Computed values

substitutional Zn on Ge or Si sites at the Si₀.₇₅Ge₀.₂₅/Si(110) interface (1.19×10¹⁴ cm⁻²) was studied in r2SCAN (remark: the alloy is an ordered stand-in), where its solute energy relative to the main interface site (substituted for Ge, second atomic layer on the Si₀.₇₅Ge₀.₂₅ side) equals 0.05 eV, its E_rel (Ge site, Si₀.₇₅Ge₀.₂₅ interior, main interface site = 0) equals 0.02 eV and its E_rel (Si site, Si₀.₇₅Ge₀.₂₅ interior, main interface site = 0) equals -0.04 eV.
W(110) on MgF2(110) (rutile structure) was studied in r²SCAN+rVV10, where its equilibrium interface separation d_eq equals 2.19 angstrom.